DFT results

When one F atom replacing one O atom in a-InGaZnO4 (O site originally coordinated by three In atoms at 2.05, 2.06 and 2.12 Å) is calculated with r2SCAN (remark: a learned potential made the glass; not checked against measurements; one site in one model), the reaction energy of filling the O vacancy (negative if favourable) (from ½F2, charge 0 when empty and +1 when filled, Fermi level at the conduction band minimum) is -4.44 eV and the reaction energy of filling the O vacancy (negative if favourable) (from ½F2, charge +2 when empty and +1 when filled, Fermi level at the conduction band minimum) is -4.00 eV.